formula  space group  functional  result
Be2Cd2SeTe3  Fmm2  PBEsol  transverse speed of sound in a polycrystal 2.038 km/s; elastic Debye temperature 228.6 K
MgLi2SiTe4  I-42m  HSE06  theoretical band gap 2.26 eV